HSE gives a (11-20) slab of Al1 Au1 Ti1 (~11 Å thick) a calculated bandgap energy of 0.00 eV.